DFT results

When GaAlAs2 (P-4m2) with Zn on 12.5% of the Al sites (1.4×10²¹ cm⁻³) (ordered alloy, periodic array of neutral dopants, at the undoped r2SCAN lattice, no spin-orbit coupling) is calculated with HSE06 on r²SCAN geometries (remark: not checked against measurements), the free-hole density normalized to the dopant density (p/N_dop) is 1 and the calculated Eg (undoped host) is 1.824 eV.

When F-43m AlP with [Mg_Al] = 1.5×10²¹ cm⁻³ (6.25% of Al sites) (neutral dopants on a regular lattice, r2SCAN cell of the dopant-free crystal, SOC off) is calculated with TASK on r²SCAN geometries (remark: not checked against measurements), the free-hole density normalized to the dopant density (p/N_dop) is 1.